Calculated properties

otherwise H-terminated Si(001)-(2×1), reaction F* + H* → HF(g) (recombinative desorption) at neighbouring atoms of two dimers in one row (Ge-F and Ge-H), 2.36 nm² cell by transition-state theory on HSE06-D3(BJ)//r²SCAN+rVV10 (remark: r2SCAN+rVV10 missed its lab check on barriers; a state with two lone dangling bonds may have a lower, spin-polarized form; the products lie above the transition state) → log10 of k in 1/s for the activated step at a temperature of 400 °C -0.8, log10 of k in 1/s for the activated step at a temperature of 600 °C 2.4, log10 of k in 1/s for the activated step at a temperature of 800 °C 4.4, log10 of k in 1/s for the activated step at a temperature of 1000 °C 5.8
β-Si3N4(0001) with 6.0 surface NH2 and 6.0 surface NH species per square nanometre, reaction N-Hf(NEtMe)3* + N2H4 → N-Hf(NEtMe)2(NHNH2)* + HNEtMe (co-reactant's ligand exchange; following N-H* + Hf(NEtMe)4 → N-Hf(NEtMe)3* + HNEtMe; the grafted Hf is bonded to one NH and one NH2 of the surface), 1.50 nm² cell by transition-state theory on RPBE//r²SCAN+rVV10 (remark: r2SCAN+rVV10 missed its lab check on barriers; a higher saddle may lie on the way) → log10 of the rate constant in s⁻¹ from the adsorbed state at 100 °C -2.6, log10 of the rate constant in s⁻¹ from the adsorbed state at 200 °C 0.8, log10 of the rate constant in s⁻¹ from the adsorbed state at 300 °C 2.9, log10 of the rate constant in s⁻¹ from the adsorbed state at 400 °C 4.5
(110) surface of tungsten carrying 0.9 O per nm² on the terrace, etch step *W + *O → WO(g) (the W is an adatom, and takes O from the terrace), 1.13 nm² cell by transition-state theory on r²SCAN+rVV10 (remark: not checked against measurements; a higher saddle may lie on the way; the products lie above the transition state) → log10 of the rate constant of the barrier-crossing step at 25 °C, with k in s⁻¹ -10.5, log10 of the rate constant of the barrier-crossing step at 250 °C, with k in s⁻¹ -0.6, log10 of the rate constant of the barrier-crossing step at 600 °C, with k in s⁻¹ 4.7
amorphous SiO2 with an areal OH density of 4.1 groups/nm², reaction O-Si(SiCl3)Cl2* + H2O → O-Si(SiCl3)Cl(OH)* + HCl (co-reactant's ligand exchange; following O-H* + Si2Cl6 → O-Si(SiCl3)Cl2* + HCl; the grafted Si is bonded to one O of the surface; SiCl3 = trichlorosilyl), 1.45 nm² cell by transition-state theory on ωB97M-V//r²SCAN+rVV10 with a CCSD(T) cluster correction (remark: r2SCAN+rVV10 missed its lab check on barriers; a higher saddle may lie on the way; one patch of a glass that a learned potential made) → log10 of the rate constant in s⁻¹ from the adsorbed state at 300 °C 5.0, log10 of the rate constant in s⁻¹ from the adsorbed state at 400 °C 5.9
hydroxylated m-HfO2(-111) (2.3 terminal OH nm⁻², 2.3 bridging OH nm⁻²), reaction OH* + EtSH → SEt* + H2O (surface group's replacement), 1.31 nm² cell by transition-state theory on ωB97M-V//r²SCAN+rVV10 (remark: not checked against measurements; the barrier may be largely the molecule's release from another site; the products lie above the transition state) → log10 of the rate constant in s⁻¹ from the adsorbed state at 100 °C 7.8, log10 of the rate constant in s⁻¹ from the adsorbed state at 200 °C 8.9, log10 of the rate constant in s⁻¹ from the adsorbed state at 300 °C 9.7, log10 of the rate constant in s⁻¹ from the adsorbed state at 400 °C 10.2
H-covered Si(001)-2×1, reaction H* + H* → H2(g) (recombinative desorption) with one atom from each of two neighbouring top atoms that aren't dimerised (SiH-H and GeH-H), 2.36 nm² cell by transition-state theory on r²SCAN+rVV10 (remark: this method missed its lab check on barriers; a lower path may exist) → log10 of k in 1/s for the activated step at a temperature of 400 °C -4.2, log10 of k in 1/s for the activated step at a temperature of 600 °C -0.1, log10 of k in 1/s for the activated step at a temperature of 800 °C 2.4, log10 of k in 1/s for the activated step at a temperature of 1000 °C 4.2
α-AlF3(01-12) at its fivefold site, ligand transfer F* + AlCl(CH3)2 → CH3* + AlFCl(CH3), which hands CH3 to a top Al atom (originally bonded to 5 F), 1.92 nm² cell by transition-state theory on ωB97M-V//r²SCAN+rVV10 (remark: r2SCAN+rVV10 missed its lab check on barriers; a higher saddle may lie on the way; the products lie above the transition state; the saddle may be that of another motion) → log10 of the rate constant (s⁻¹) from the adsorbed state at 150 °C 2.9, log10 of the rate constant (s⁻¹) from the adsorbed state at 250 °C 4.5, log10 of the rate constant (s⁻¹) from the adsorbed state at 350 °C 5.5
AlN(10-10) with each surface Al terminated by one F and each surface N by one H, etch step *AlF + *N + HF(g) + H2O(g) → *AlF-F + *N-H + H2O(g) (HF splitting its H-F bond over AlF and N, with H2O as the proton's relay), 0.93 nm² cell by transition-state theory on RPBE//r²SCAN+rVV10 (remark: not checked against measurements; the products lie above the transition state) → log10 of the rate constant in s⁻¹ for reaction from the adsorbed state at 25 °C -38.7, log10 of the rate constant in s⁻¹ for reaction from the adsorbed state at 250 °C -17.6, log10 of the rate constant in s⁻¹ for reaction from the adsorbed state at 600 °C -6.4